Simulation summary

Calculations on polar orthorhombic ZrO2 whose cation sites are 6.25% Al and 3.12% Ge, with 1.56% of the O sites vacant to compensate (stress-free, Zr29Al2GeO63 SQS supercell, one configuration) with DFT-LDA (remark: not checked against measurements; the polar phase is strongly distorted) yield a cell length a of 5.191 Å, a unit-cell dimension along the b axis of 4.982 Å and a lattice constant c of 5.017 Å. With r²SCAN, we obtain for zinc blende GaN with In on 25% of the cation sites (stress-free, one quasi-random Ga36In12N48 cell) (remark: not checked against measurements) a cell length a of 4.622 Å. Calculations on zinc blende AlN with Mg on 16.7% of the cation sites and Hf on 16.7% of the cation sites (stress-free, one quasi-random Al32Mg8Hf8N48 cell) with r²SCAN (remark: not checked against measurements) yield a cell length a of 4.519 Å. Calculations on the 4-formula-unit perovskite SrTiO3 cell containing 1 N and 1 F in place of O atoms (lowest-energy ordering sampled, stress-free Pm structure, pseudocubic axes labeled so that a ≤ b ≤ c) with r2SCAN+rVV10 (remark: not checked against measurements; functionals give different space groups) yield an a-axis length of 3.883 Å, a length of lattice vector b of 3.896 Å, a lattice parameter c of 3.974 Å, a cell volume per formula unit of 60.13 Å³ and a mean bridging-anion bond angle between neighbouring octahedra of 170.3 deg. Calculations on zb-Al0.83Sc0.17N:O (12.5% of anion sites) with compensating cation vacancies (4.17% of cation sites) (stress-free, Al38Sc8N42O6 SQS supercell, one configuration) with r2SCAN+rVV10 (remark: not checked against measurements) yield a cell length a of 4.430 Å. Calculations on Ir in Fm-3m (under a constant hydrostatic pressure of 4 GPa) with r²SCAN yield a cell length a of 3.830 Å. With GGA-PBEsol, we obtain for orthorhombic Pca2_1 HfO2:Zr with Zr on 50% of cation sites and the dopants put into adjacent cation planes in turn, the planes normal to the polar phase's c axis (unstrained Hf16Zr16O64 supercell) a cell length a of 5.242 Å, a unit-cell dimension along the b axis of 5.034 Å and a lattice constant c of 5.056 Å. Calculations on Pca2₁ Hf0.25Zr0.75O2 with 3.12% Ce on the cation sites (stress-free, Zr24Hf7CeO64 SQS supercell, one configuration) with HSE (remark: not checked against measurements) yield a cell length a of 5.272 Å, a unit-cell dimension along the b axis of 5.065 Å and a lattice constant c of 5.091 Å. Calculations on a random wurtzite Al0.667Sc0.333N alloy with r²SCAN yield a unit cell parameter a of 3.265 Å, a lattice constant c of 5.006 Å, a mean nearest-neighbour Al-N distance of 1.911 Å and a mean nearest-neighbour N-Sc distance of 2.081 Å. With r2SCAN+rVV10, we obtain for Pca2₁ ZrO2 with 3.12% Ba on cation sites, compensated by vacancies on 1.56% of O sites ((001) film, -1% biaxial strain, one Zr31BaO63 SQS) (remark: not checked against measurements) a cell length a of 5.238 Å, a unit-cell dimension along the b axis of 5.012 Å and a lattice constant c of 5.143 Å. With r2SCAN+rVV10, we obtain for cation–anion codoped Pca2₁ Hf0.5Zr0.5O2 (La on 12.5% of cation sites, F on 6.25% of anion sites) (stress-free, Hf14Zr14La4O60F4 SQS supercell, one configuration) (remark: not checked against measurements) a cell length a of 5.327 Å, a unit-cell dimension along the b axis of 5.122 Å and a lattice constant c of 5.170 Å. With DFT-LDA, we obtain for AlN, layered hexagonal, buckling suppressed by constraint, B dopant on 8.33% of cation sites (pinned to the wurtzite polymorph's (0001) surface mesh, biaxial in-plane strain of +2%, cation disorder from a single Al44B4N48 SQS) (remark: not checked against measurements) a cell length a of 3.107 Å and a lattice constant c of 4.380 Å.